{"compound": "GaAlP2", "space_group": "P-4m2", "system": "+1.5% uniaxial strain along [100]", "method": "GGA-PBEsol", "unit-cell edge length c [Å]": 5.413, "ρ_calc [g cm⁻³]": 3.223, "average nearest-neighbor distance [Å]": 2.363, "distance from phosphorus to the closest atom in its first coordination shell [Å]": 2.362, "maximum distance from P to its first-shell neighbors [Å]": 2.374, "avg. transverse strain ε_T [%]": -0.367}